According to r2SCAN on HSE06 geometries, Mg(Si)-N(O) in alpha-quartz O2Si (space group P3221) (charge +1, spin 1, about C1 symmetry, nucleus: O with 1 Si at 1.57 Å and 1 Mg at 1.84 Å, 2.86 Å from the atom with the most spin) (remark: in a test radical the isotropic part was over 25% off the all-electron value) has a ¹⁷O isotropic hyperfine coupling constant of -2.00 MHz and an anisotropic ¹⁷O hyperfine coupling constant b (A∥ = a + 2b) of -2.08 MHz. According to DD-PBE0 on HSE06 geometries, the Au(i) defect in monoclinic HfO2 (space group P21/c) (charge 0, spin 1/2, about C1 symmetry, nucleus: O with 4 Hf at 2.13 to 2.33 Å, 2.95 Å from the atom with the most spin) (remark: this charge is never the stable one) has a ¹⁷O isotropic hyperfine coupling constant of -12.2 MHz, an anisotropic ¹⁷O hyperfine coupling constant b (A∥ = a + 2b) of -5.06 MHz and a local spin population from Voronoi analysis of 0.041 electrons.